A nitrogen-on-gallium antisite defect in α-gallium nitride (charge +2, Cs symmetry, atom: the defect's N, with 3 N as neighbours) was studied in r2SCAN meta-GGA, where its on-site force constant along the stiffest axis (all other atoms fixed) equals 48.2 eV/Å², its self-force constant along the middle principal axis with the rest of the lattice frozen equals 32.6 eV/Å² and its smallest eigenvalue of the on-site force-constant matrix with all other atoms held fixed equals 14.0 eV/Å².

Within ωB97M-V//ωB97X-D3(BJ), the gas-phase dissociative ionization e⁻ + CuCp(N2) → Cu(N2)⁺ + Cp + 2 e⁻ (remark: not checked against measurements) is found to have a thermochemical threshold Eth(0 K) of 10.00 eV.

Within r2SCAN with semicore states, an In atom (bonded to 5 O at 2.05 to 2.20 Å) in low-density amorphous structure of InGaZnO4 at 4.75 grams per cubic centimetre (defect-free, quenched sample 5) (remark: such values missed their lab check, which had only other elements; a learned potential made the glass) is found to have a ¹¹⁵In quadrupolar coupling constant C_Q of 244 MHz.

The reaction Si-Si + NH3 → Si-NH2 + H-Si of one molecule with one Si-Si bond in a-Si:H with 10 at.% H (H12Si108 model) (at one 2.36 Å bond picked as typical, with the attacked Si bonded to 4 Si, and the leaving Si to 4 Si at angles of 88°, 102° and 111° to the bond) was studied in r2SCAN+rVV10 (remark: a learned potential made the glass; other bonds change too; some cells of the glass have a lower form), where its ΔZPE of the pre-reaction complex (vs. free molecule + bare glass) equals 0.13 eV.

Within PBEsol with a finer k-mesh on r2SCAN+rVV10 geometries, a capacitor at V = 0 (film: wurtzite AlN (0001), both electrodes: IrO2 (101) with O termination) (8 cation planes thick, rutile IrO2 strained to fit the film, single domain, polarized from bottom to top, with one N moved from the film's outermost layer into the electrode at the top interface, one per 50 Å², neutral cell) (remark: not checked against measurements; an electrode reconstructed; the vacancy moved or changed its form; the defect is spread over several sites) is found to have a film-to-electrode N transfer energy ΔE of -0.66 eV.

Within HSE06 + transition-state theory with a kT/h prefactor, a threefold-coordinated N with a dangling bond (bonded to three Ga) near the Al2O3/Al0.25Ga0.75N(0001) interface (1.0 Å into the Al0.25Ga0.75N from interface 2, the N face, (000-1), of Al0.25Ga0.75N against Al2O3, total charge 0, reaction: N-H + H′2 → N-H′ + HH′) (remark: one path at one site in one model; more than one step, with one saddle converged; not checked against measurements) is found to have a decadic logarithm of the forward rate constant in 1/s, corrected for zero-point energy, at 125 °C of -11.2, a decadic logarithm of the forward rate constant in 1/s, corrected for zero-point energy, at 400 °C of -1.1, a log10 of the ZPE-corrected reverse rate constant in s⁻¹ at 125 °C of -11.2 and a log10 of the ZPE-corrected reverse rate constant in s⁻¹ at 400 °C of -1.1.

Within PBE0-D3(BJ), gaseous Zr(NMe2)4(C2H4) is found to have a dipole moment of 0.21 D, an orbital energy of the HOMO of -5.71 eV, a calculated H-L gap of 5.43 eV, an E_ZPVE of 989.1 kJ mol⁻¹, a standard molar entropy S°_m(298 K) of 719 J/(mol K) and a harmonic wavenumber of the most intense infrared absorption of 2958 1/cm.

Within transition-state theory with Eckart tunneling on ωB97M-V//ωB97X-D3(BJ), the gas-phase abstraction RhCl(PF3)2 + SiH3 → Rh(PF3)2 + SiH3Cl (remark: not checked against measurements; in ωB97M-V at 300 °C it's limited by collisions, so only an upper bound; part of the path wasn't followed, so the barrier may be higher; overstated, as the saddle lies below the reactants) is found to have a log₁₀ of the second-order rate constant (cm³ molecule⁻¹ s⁻¹) in the infinite-pressure limit at 100 °C of -9.4, a log₁₀ of the second-order rate constant (cm³ molecule⁻¹ s⁻¹) in the infinite-pressure limit at 200 °C of -9.3, a log₁₀ of the second-order rate constant (cm³ molecule⁻¹ s⁻¹) in the infinite-pressure limit at 300 °C of -9.3 and a log₁₀ of the second-order rate constant (cm³ molecule⁻¹ s⁻¹) in the infinite-pressure limit at 400 °C of -9.3.